Simulation summary

CoAgCu5 (R3m) / DFT (r2SCAN) / average DOS within approximately ±0.2 eV of the Fermi level: 0.388 states/eV per atom / degree of spin polarisation around EF: -27.18 % / largest atomic spin magnetic moment: 1.979 μ_B
Au3In5Sn, thin (010)-oriented layer, ~14 Å thick ({110} of the parent cubic lattice), outermost In replaced by Ag / DFT-LDA / calculated electronic band gap: 0.00 eV
SmCuSb2 (P4/nmm) / DFT (r2SCAN) / net magnetization: 1.39 μB per atom
VH4O2Cl2 (No. 12) / DFT (PBEsol) (remark: not the ground state) / E_f: -1.14 eV/atom
FeNiAu2 (No. 99), Co-for-Ni substitution (CoNi), 1/8 substitution / SevenNet-0 (machine-learned potential) / substitutional energy: 0.35 eV
D022 TaAl3, Sb-for-Al substitution (SbAl) (site 1 of 2), 1/27 substitution / DFT (r2SCAN) / substitutional energy: 2.45 eV
Sn3Si4C3 (No. 8) / N12 / average DOS within approximately ±0.4 eV of the Fermi level: 0.198 states/eV per atom
HfMoO4 (No. 141), Cr-for-Mo substitution (CrMo), 1/4 substitution / hybrid DFT (HSE06) (remark: doubtful: it includes the strain energy of another functional's geometry) / substitutional energy: 1.08 eV
CrPt2Ni (No. 119), Fe-for-Ni substitution (FeNi), 1/8 substitution / N12 / average DOS within approximately ±0.4 eV of the Fermi level: 1.172 states/eV per atom / degree of spin polarisation around EF: -3.34 % / net spin magnetization integrated over the cell: 3.485 μ_B / largest atomic spin magnetic moment: 2.517 μ_B
HfTe2Cl2 (No. 12) / rev-vdW-DF2 / volume per atom: 27.2 Å3/atom
Zr2Ti4CrN7 (I4/mmm) / DFT (r2SCAN) (remark: not the ground state) / C13: 114.2 GPa / C33: 538.0 GPa / C44: 146.1 GPa / largest atomic spin magnetic moment: 2.564 μ_B / ν_VRH: 0.225
Hf5CN4(100) (No. 12), d_slab = 13.9 Å / hybrid DFT (HSE06) / calculated electronic band gap: 0.00 eV